First-principles data

Formula	Functional	Remark	Energy change on exchange with a surface atom [eV]
a single Co adatom on Cu(100) with Pt in a quarter of its top layer	r²SCAN+rVV10	the added element's arrangement is assumed	-0.183